First-principles data

SevenNet-0 (machine-learned potential) gives MnFeCo (space group P3m1, trigonal) an E_f of -0.1 eV per atom.
vdW-DF-C09 gives the (11-20) surface plane of WAlN2 (space group P3m1, trigonal) (9.0 Å thick) a computed bandgap energy of 0.0 eV.
PBE+D3(BJ) gives Al7GaTe3Se3S2 (space group Pm, monoclinic) a harmonic average of the effective mass of holes over crystal directions of 0.327 mₑ and a mixing energy relative to Ga8Te3Se3S2 and Al8Te3Se3S2 in the Pm structure of -4.474 meV atom⁻¹.
PET-OMAD-S (machine-learned potential) gives Ag2Cu2Al (space group I4mm, tetragonal) an incompressibility of 121 GPa.
PET-MAD-S 1.6 (machine-learned potential) gives In substituting for Hg in ZnHgSSe (space group Pmm2) (1 in 8) a substitutional energy of -0.9 eV.
DFT (PBEsol) predicts that Ba2Ag2CS (space group P-6m2, hexagonal) has a density of states within about 0.2 eV of the Fermi energy of 0.119 states/eV per atom.
PBE+D3 gives MgCdZn2O4 (space group Amm2, orthorhombic) a cell volume per atom of 14 Å³/atom.
HSE03 predicts that the (100) surface plane of Sc3InN4 (space group I4/mmm, tetragonal) (4.5 Å thick) has a conduction band minimum below the vacuum level of 2.3 eV.